Fe$_3$Rh$_4$Ge in P4/mmm, under 8 GPa
functional: LDA
calculated bandgap energy: 0.0 eV

CaScZn$_4$ in Pmmm
functional: HSE
calculated bandgap energy: 0.0 eV

CuSn2 in Pnnm
functional: r²SCAN
calculated bandgap energy: 0.0 eV

CdZnO$_2$ in P3m1
functional: optB88-vdW
calculated bandgap energy: 0.0 eV